* the aqueous cleavage of the Si-N bond of Si(NH2)3-NHBH2 (a cluster model of SiBN) by water (helped by H3PO4), 3 further explicit waters, etchant at 1 mol/L, associative path: ωB97M-V/SMD//B3LYP-D4 (remark: this method missed its lab check) electronic energy of the product complex relative to the separated reactants -215.2 kJ/mol
* Si–Ge bond cleavage in Si(OH)3-GeH3 (SiGe cluster model) by OH⁻ and N(CH3)4⁺ in aqueous solution, with 3 extra water molecules treated explicitly, 1 mol L⁻¹ preassembled etchant, via an associative pathway: ωB97M-V/SMD//B3LYP-D4 (remark: this method missed its lab check) electronic energy of the product complex relative to the separated reactants -172.8 kJ/mol